Computed values

Crystal	Space group	Case	Method	Remark	Result
AgHgPS4	I-4, No. 82	-	PET-MAD-S 1.6+D3(BJ) (machine-learned potential)	-	shear modulus (VRH average) 9.51 GPa; Young's modulus (Voigt–Reuss–Hill average) 26.09 GPa; elastic stiffness coefficient c11 36.98 GPa; elastic stiffness coefficient c12 28.79 GPa; elastic stiffness coefficient c13 33.69 GPa; elastic stiffness coefficient c33 50.04 GPa
LaPS	Pnma, No. 62	uniaxially strained by +3% along [100]	TASK	-	calculated lowest direct bandgap 0.952 eV
C8H8N2O2	C2/c, No. 15	at p = 4.5 GPa	PBEsol+D3(BJ)	-	calculated band gap E_g 2.16 eV
LiBa2CuO4	P4/mmm, No. 123	at the lattice parameters of LiSr2CuO4	N12	-	bulk modulus B_0 163 GPa
SrCaTe4	P4/nbm	-	DFT-HSE06	-	calculated band gap E_g 0.78 eV
L12 VRh3	-	under biaxial strain of -1.6% in the (001) plane	DFT-r2SCAN	-	calculated band gap E_g 0.00 eV
WCo7	Fm-3m, No. 225	at the lattice parameters of WCu7	optB88-vdW	-	N(E) within ~0.2 eV of E_F 1.083 states/eV per atom; spin polarization near E_F -72.33 %; largest single-site spin moment (m_max) 1.969 μB
Ca3HfTiMnO9	P3m1	-	DFT-HSE06	-	largest single-site spin moment (m_max) 2.869 μB
Ca2IrGaO6	C2/m, No. 12	-	r2SCAN+rVV10	doubtful: it includes the strain energy of another functional's geometry	E_f -2.22 eV/atom
MoCu2B4	Immm, No. 71	-	rMS-RPBEl	-	N(E) within ~0.2 eV of E_F 0.554 states/eV per atom
Co2Ag3Al3	P4/mmm, No. 123	at p = 7.5 GPa	r2SCAN+rVV10	-	net magnetic moment μ 0.24 μB/atom
cubic perovskite GeTiO3	-	-	rev-vdW-DF2+U	-	k at 193 nm 2.235
BaTiO3	Amm2, No. 38	sheared by +3% between the [010] and [100] axes	rigid-ion Morse (force field)	doubtful	ΔE vs. the undeformed cell 4.703 meV/atom; shearing stress 3.918 GPa
LiTiIrSn	F-43m, No. 216	-	DFT-r2SCAN	-	bulk modulus B_0 156 GPa
Rb2Na3Br5	C2/m, No. 12	uniaxially strained by +0.5% along [001]	DFT-HSE06	-	calculated band gap E_g 5.18 eV
PdAu2F5	C2/m, No. 12	-	SevenNet-l3i5 (machine-learned potential)	doubtful: it relaxed to a cell whose proportions differ from the given one's by over 8%; without LO-TO splitting	highest Γ-point phonon frequency 437 1/cm